At the DFT (r2SCAN) level, P replacing O (P_O) in cubic yttrium sesquioxide (substituted fraction x = 1/24) shows a total spin moment per cell of 1 μ_B and a highest spin moment of any atom of 0.382 μ_B. At the hybrid DFT (HSE06) level, the (100) facet of Pb₅S₃SeTe (Imm2) (t_film = 6.4 Å) shows a computed Eg of 0.00 eV. According to DFT (r2SCAN), a neutral Ga interstitial (Gaᵢ) in Mg₂PdGa₈ (P4/mmm) (33-atom supercell, elemental reference states) has a formation energy of 1.17 eV. At the BEEF-vdW level, FeRuCoNi (Fmmm) (remark: doubtful: it includes the strain energy of another functional's geometry) shows a ΔE_mix vs. Pmmm Ru₂CoNi and Pmmm Fe₂CoNi of 22.97 meV atom⁻¹.